DFT results

alpha-Al2O3 in R-3c, C on O's site next to C on O's site
functional: DFT-HSE06
remark: C_O–C_O(+4) may not be converged; the host may rearrange around C_O–C_O(+4); a level of C_O–C_O may be missing
metastable (5+/4+) transition level above the valence band: 0.19 eV
metastable (5+/4+) transition level below the conduction band: 7.92 eV
metastable (4+/3+) transition level above the valence band: 2.42 eV
metastable (4+/3+) transition level below the conduction band: 5.69 eV

monoclinic ZrO2 in P21/c, Ca on Zr's site next to La on Zr's site
functional: DFT-HSE06
remark: the host may rearrange around Ca_Zr–La_Zr(+2)
metastable (2+/+) double donor level above the valence band: 0.38 eV
metastable (2+/+) double donor level below the conduction band: 4.83 eV

monoclinic hafnium dioxide in P2$_1$/c, #14, Ca–Li complex (Ca$_\text{Hf}$–Li$_\text{i}$)
functional: DFT-HSE06
metastable (0/-) acceptor level above the valence band: 0.64 eV
metastable (0/-) acceptor level below the conduction band: 5.05 eV

monoclinic HfZrO$_4$ (hafnium zirconate) in Pc, #7, Ga–W complex (GaHf–WHf), ordered alloy
functional: DFT-r2SCAN
remark: some electrons of Ga_Hf–W_Hf(-4) may be the host's own; a level of Ga_Hf–W_Hf may be missing
metastable (3-/4-) transition level above the valence band: 4.21 eV
metastable (4-/5-) transition level above the valence band: 4.70 eV

bixbyite In2O3 in Ia-3, C on O's site next to Si on In's site
functional: DFT-r2SCAN
remark: C_O–Si_In(+5) has rearranged away from the named sites; C_O–Si_In(+5) may not be converged
metastable (6+/5+) transition level above the valence band: -0.40 eV

monoclinic InGaZnO$_4$ (indium gallium zinc oxide) in P2/m, #10, Si–vacancy complex (SiGa–VGa), ordered alloy
functional: DFT-r2SCAN
remark: the host may rearrange around Si_Ga–v_Ga(+1); Si_Ga–v_Ga can rearrange into a lower defect
metastable (+/0) donor level above the valence band: 0.18 eV

α-quartz silicon dioxide in P3$_2$21, #154, B–H complex (B$_\text{Si}$–H$_\text{i}$)
functional: DFT-HSE06
remark: B_Si–H_i(-2) is lower with its parts further apart; the host may rearrange around B_Si–H_i(-2)
metastable (-/2-) double acceptor level above the valence band: 5.94 eV
metastable (-/2-) double acceptor level below the conduction band: 1.84 eV

4H-carborundum, F–Mg complex (FC–MgSi)
functional: DFT-r2SCAN
metastable (+/0) donor level above the valence band: 1.55 eV
metastable (0/-) acceptor level above the valence band: 1.44 eV

beta-Si3N4 in P63/m, C on Si's site next to interstitial O
functional: DFT-HSE06
remark: C_Si–O_i(+2) can rearrange into a lower defect; C_Si–O_i can rearrange into a lower defect; the host may rearrange around C_Si–O_i(+2)
metastable (2+/+) double donor level above the valence band: 0.19 eV
metastable (2+/+) double donor level below the conduction band: 5.58 eV